According to r²SCAN+rVV10, Tl3CuBrCl4 (C2/c) has a calculated band gap of 0.4 eV.
At the HSE06 level, ordered MnSe₀.₅S₀.₅ (P6̄m2) shows a calculated band gap of 2.2 eV.
At the GW (G₀W₀@r²SCAN) level, rhombohedral YOCl shows a calculated band gap of 6.7 eV.
According to HSE06, RbInSn2Te6 (P-31m) has a calculated band gap of 0.5 eV.
At the PBE level, PrSiB₃ (I4̄m2) (remark: 4f levels left out) shows a calculated band gap of 0.0 eV.
At the r²SCAN+rVV10 level, Sn₂Hf₅Te₄S₈ (C2/m) shows a calculated band gap of 0.2 eV.
According to HSE06, BeBaF₄ (F4̄3m) has a calculated band gap of 8.0 eV.
At the HSE06 level, BaSi₃P₂Se₄ (P2₁) shows a calculated band gap of 2.1 eV.